Computed values

Crystal	Space group	System	Functional	WF [eV]
(100) intermetallic Ag8Al surface	No. 139	thickness t = 8.5 Å	AM05	4.02
intermetallic AuAg4Sn	-	(010) slab, ~9 Å thick, indexed on the ordered crystal's axes, outermost Sn replaced by In	PBEsol+D3	4.26